According to HSE06, Te-site As (site 5 of 6) in a sheet of Bi2 Ga1 Sb1 Te6 (1 in 12) has a calculated energy separation between the highest filled and lowest empty states of 0.000 eV.
At the r2SCAN+SOC level, the (110) surface of Sc4ZrRu5 in P4/mmm (9.0 Å film) (remark: doubtful: it includes the strain energy of another functional's geometry) shows a specific surface energy of 2.14 J/m².
At the r2SCAN+D3(BJ)-ATM level, Te-site Ta in Fr4 O5 Te1 in I4, #79 (1 in 4) shows a M<sub>tot</sub> per cell of 1 Bohr magnetons.
At the HSE06 level, the (11-20) C1 Ga1 Ti2 surface in R3m, #160 (4.6 Å film) shows a calculated band gap of 0.00 eV.
According to r2SCAN, Mg-site Ag (next to 3 Mg, 3 Pd and 1 Zn) in Mg6 Pd2 Zn1 in P-3m1, #164 (1 in 24) (remark: doubtful: the cell, or its vacuum, may be too small for this result) has a substitutional energy of -0.02 eV.
According to r2SCAN, the (100) surface of MgPt2In in I4/mmm (8.3 Å film) has a mean NN distance of 2.712 Å, a height difference between the highest and lowest nuclei in the film of 7.045 Å and a separation of the closest pair of atoms of 2.601 Å.
According to r2SCAN, the (001) Ir4 Mn1 surface in I4/m, #87 (5.7 Å film) (remark: not the ground state) has a mean NN distance of 2.630 Å, a height difference between the highest and lowest nuclei in the film of 4.018 Å and a separation of the closest pair of atoms of 2.603 Å.
At the MGGAC level, a neutral V-on-Mo antisite in V3Mo2 in R-3m (35-atom cell) shows a N(E) within ~0.4 eV of E<sub>F</sub> of 0.975 states/eV per atom.